DFT results

Lu2Sc2Si2C (space group I4/mmm) was studied in DFT-r2SCAN, where its first-neighbor distance r(Sc–C) equals 2.17 Å, its first-neighbor distance r(Lu–C) equals 2.42 Å and its first-neighbor distance r(Lu–Si) equals 2.90 Å.

Within r2SCAN+rVV10, monoclinic K₃Ce₂MgS₆ (space group C2/m, #12) is found to have a calculated bandgap energy of 0.00 eV.

orthorhombic Ca₂YPt (space group Amm2, #38) was studied in DFT-r2SCAN, where its ratio of absorption cross-section to particle volume for a small sphere suspended in water at wavelengths of 400 to 700 nm equals 42 μm²/μm³ and its ratio of absorption cross-section to particle volume for a small sphere suspended in water at wavelengths of 700 to 1350 nm equals 5.6 μm²/μm³.

tetragonal Li₂HgO₂ (space group I4/mmm, #139) was studied in r2SCAN with spin–orbit coupling, where its r2SCAN+SOC band gap equals 1.34 eV.

Within DFT-r2SCAN, orthorhombic CaMgF₄ (space group Cmc2₁, #36) is found to have a Bader partial charge averaged over Ca sites of 1.72 e, a Bader partial charge averaged over Mg sites of 1.79 e and a Bader partial charge averaged over F sites of -0.88 e.

Within DFT-r2SCAN, monoclinic Zn₂P₂S₇ (space group C2, #5) is found to have a first-neighbor distance r(P–S) of 2.00 Å and a first-neighbor distance r(Zn–S) of 2.31 Å.

monoclinic Rb₂LaYSe₄ (space group P2/m, #10) was studied in r2SCAN+rVV10, where its energy above the convex hull equals 9 meV atom⁻¹, its energy of cohesion equals 4.69 eV/atom and its mass density equals 4.65 g/cm³.

tetragonal LiLaSb₂ (space group P4/nmm, #129) was studied in r2SCAN+rVV10, where its 5d orbital population per La atom (occupied states) equals 2.1, its EF-referenced center of mass of the occupied La 5d partial DOS equals -2.06 eV, its 4f orbital population per La atom (occupied states) equals 0.2, its EF-referenced center of mass of the occupied La 4f partial DOS equals -1.05 eV, its 5s orbital population per Sb atom (occupied states) equals 1.6 and its EF-referenced center of mass of the occupied Sb 5s partial DOS equals -8.65 eV.

Within r2SCAN+rVV10, cubic Ba₆Ge₂NF (space group Fm3̄m, #225) (remark: metallic, and in good metals electrons carry most of the heat) is found to have a B/G ratio of 1.49, a longitudinal sound velocity vL of 3.70 km/s, a transverse sound velocity of 2.20 km/s, a mean acoustic wave velocity of 2.44 km/s, a Debye characteristic temperature of 230 K and a minimum lattice thermal conductivity of 0.45 W/m·K.

Within DFT-r2SCAN, CrRuAs (space group P-62m) is found to have a DOS at EF of 0.50 per eV per atom.

Within DFT-r2SCAN, La8RuGa2 (space group C2/m) is found to have an ε2 at 3 eV excluding the intraband (Drude) term of 15 and an ε2 at 5 eV excluding the intraband (Drude) term of 5.6.

Within DFT-r2SCAN, monoclinic MgGa (space group C2/m, #12) is found to have a ħω_p of 7.58 eV, an rms electron group velocity at EF of 11.3 ×10⁵ m/s, an interconnect figure of merit ρλ of 10.3 ×10⁻¹⁶ Ω m², a minimum unscreened plasma frequency of 6.80 eV, a largest principal value of ωp of 8.36 eV and a ρ0λ along the best axis of 8.88 ×10⁻¹⁶ Ω m².

Within DFT-r2SCAN, monoclinic Mg₃HfZr₂N₆ (space group C2/m, #12) is found to have an atomic volume of 11.4 Å³ per atom.

monoclinic Pb₄(CO₃)Cl₆·H₂O (space group P2₁/m, #11) was studied in r2SCAN+rVV10, where its 6s orbital population per Pb atom (occupied states) equals 2.0, its normalized first moment of the occupied Pb 6s projected density of states about the VBM equals -5.51 eV, its 6p orbital population per Pb atom (occupied states) equals 0.9, its normalized first moment of the occupied Pb 6p projected density of states about the VBM equals -2.66 eV, its 1s orbital population per H atom (occupied states) equals 0.4 and its normalized first moment of the occupied H 1s projected density of states about the VBM equals -7.34 eV.

orthorhombic Sr₃Cu₃Zn (space group Cmcm, #63) was studied in DFT-r2SCAN, where its reflectivity (450 nm) equals 59 %, its reflectivity (550 nm) equals 68 %, its reflectivity (633 nm) equals 68 % and its reflectivity (650 nm) equals 69 %.

HfTiNi4Al2 (space group P-6m2) was studied in DFT-r2SCAN, where its DOS at EF with SOC equals 0.65 per eV per atom and its cohesive energy including spin-orbit coupling equals 5.12 eV/atom.